{"formula": "Ti(0001) (clean surface)", "case": "C atom (in C6H12NSi2; bonded to 3 H and Si; C-Si 1.86 Å) of reacted SiMe3(NHSiMe3) (split into C6H12NSi2 (on Ti) and 7 × H (on Ti)), at a coverage of 0.84/nm²", "xc": "r2SCAN ΔSCF on r2SCAN+rVV10 geometries", "remark": "its lab check passed, but had no case like this; other products may be lower; the hole is probably overscreened in this small cell; a charge-transfer final state, so the main line may lie higher", "C 1s core-level binding energy (CLBE, Fermi-level reference, aligned to one measured peak) [eV]": 284.76}
{"formula": "2H-AlN", "case": "Ca-for-Al substitution next to a N vacancy, total magnetic moment 0 μB for q = +2 and 1 μB for q = +1", "xc": "HISS", "mass-weighted structural difference ΔQ = (Σ m_i ΔR_i²)^½ between charge states +2 and +1 [amu^½ Å]": 2.61, "maximum displacement of any atom between the q = +2 and q = +1 geometries [Å]": 0.31}